Calculated properties

formula; space group; system; method; remark; result
InGa5Se2S4; Cm; -; r²SCAN+D3(BJ); -; electron band mass 0.20 m₀
SrAgBiSe3; P21/m; (010) surface, 6.3 Å film; rev-vdW-DF2; -; EA 4.0 eV
AlBNP; P3m1; (11-20) surface, 9.5 Å film; r2SCAN meta-GGA; -; ionisation energy 5.2 eV
Ba₂Mg₂PbGe; Imma, orthorhombic; -; DFT (PBEsol); -; compression modulus 33 GPa
Sr₂IrAuIn₄; Amm2, orthorhombic; V_{In}⁰ center (12-fold site), 32-atom simulation cell; optPBE-vdW; -; density of states N(E) averaged over approximately E_F ± 0.4 eV 0.517 states/eV per atom
In₂SbSe; C2/m, monoclinic; -; BEEF-vdW; -; density of states N(E) averaged over approximately E_F ± 0.4 eV 0.374 states/eV per atom
RbK₄CuSb₂ (112̄0) surface; R3̄m, rhombohedral; 11.8 Å thick; r2SCAN meta-GGA; -; EA 1.9 eV
Zr₃PtPd₂Zn₃ (101̄0) surface; P6̄2m, hexagonal; 6.2 Å thick; DFT-LDA; -; calculated band gap E_g 0.0 eV
ThSi2-type YSi₂; -; -; optB88-vdW; -; density of states N(E) averaged over approximately E_F ± 0.4 eV 0.395 states/eV per atom
SnSSe (001) surface; F4̄3m, cubic; 10.6 Å thick; HSE06 hybrid DFT; -; surface formation energy 0.3 J/m^2
Sc₂Ir₃Rh₃B₄; P2/m, monoclinic; Co_{Rh} center (site 1 of 3), substituted fraction x = 1/6; MACE-MPA-0 (machine-learned potential); -; energy of substitution 0.5 eV
Zr2Ti2C3N; R-3m; -; DFT-LDA; doubtful: it includes the strain energy of another functional's geometry; ΔE_f -1.3 eV/atom